Simulation summary

crystal	system	theory	remark	⁶⁹Ga principal hyperfine coupling constant (smallest in magnitude) [MHz]	⁶⁹Ga principal hyperfine coupling constant (second largest in magnitude) [MHz]	gallium-69 hyperfine parameter along the principal axis of strongest coupling [MHz]
α-gallium(III) nitride	defect pair of hydrogen in an interstitial position and fluorine in an interstitial position ($\mathrm{H_{i}}$–$\mathrm{F_{i}}$), charge +1, spin 1/2, about C1 symmetry, nucleus: Ga with 4 N at 1.90 to 1.94 Å, 1.9 Å from the atom with the most spin	hybrid DFT (HSE06)	a lower, rearranged state exists; the isotropic part lacks core polarization	-76.4	-83.7	-89.7